{"compound": "Sb₃AsS₆", "space_group": "P2₁/m", "system": "nanosheet, 1L", "method": "HSEsol", "electron affinity χ [eV]": 4.40}
{"compound": "RhPoAt", "space_group": "C2/m", "system": "nanosheet, 1L", "method": "HSE06+D3(BJ)", "electron affinity χ [eV]": 3.72}
{"compound": "CaS₂O₆", "space_group": "R3", "system": "nanosheet, 2 ML", "method": "DFT-LDA", "remark": "doubtful", "electron affinity χ [eV]": 2.82}
{"compound": "InGaSeTe", "system": "nanosheet", "method": "HSE06 hybrid DFT", "remark": "doubtful", "electron affinity χ [eV]": 4.54}